Computed values

LAK on r2SCAN geometries gives an O atom (bonded to 2 In, 1 Ga and 1 Zn; 2.93 Å from the defect) at an O vacancy holding two H (charge 0; as two H on metals; the missing O was bonded to 2 In and 1 Zn; nearest metals In at 2.0 Å, In at 2.4 Å, Zn at 3.2 Å, Ga at 3.3 Å and Ga at 3.6 Å) in amorphous InGaZnO4 (a-InGaZnO4) (remark: such values missed their lab check; a learned potential made the glass) a ¹⁷O quadrupolar coupling constant C_Q of 3.27 MHz.